First-principles data

NaNCO in R3m, No. 160, Na-site Mg, 12.5% Mg
functional: DFT-r2SCAN
unit-cell parameter a: 3.607 Å
c-axis lattice parameter: 14.66 Å
average bond length at the dopant site (6 nearest neighbors): 2.152 Å
ΔV/V (per-atom volumes): -0.198 %

RuNiSi2(100) in Pmn2_1, No. 31, 9.0 Å film
functional: DFT-HSE06
vacuum work function: 4.71 eV

BaZnF4(110) in Cmc2_1, No. 36, 8.0 Å film
functional: PBE0@PBE
calculated energy gap: 7.74 eV

ZrSnS2Se2 in Pm, P substituting for Se (next to 2 Sn and 1 Zr), 1 in 8
functional: DFT-PBE
remark: doubtful
net spin magnetization integrated over the cell: 0.408 Bohr magnetons
largest local spin magnetic moment μ_spin: 0.238 Bohr magnetons

Mg2Zn3O5 in Cm, No. 8, Zn-site Ag (site 3 of 3), 1 in 9
functional: DFT-r2SCAN
net spin magnetization integrated over the cell: 1 Bohr magnetons
largest local spin magnetic moment μ_spin: 0.268 Bohr magnetons

ZrTiN2(11-20) in P-6m2, No. 187, 6.1 Å film
functional: DFT (LDA)
remark: doubtful: it includes the strain energy of another functional's geometry
surface energy σ: 2.83 J/m²

CdZn3O4 in Pm
functional: DFT-r2SCAN
ΔHf: -1.52 eV/atom

Hf2Zr2P4I3Cl, sheet
functional: HSE06@PBE
remark: doubtful: the step to a band edge, which was taken from another method's bands, may not hold here
calculated energy gap: 1.91 eV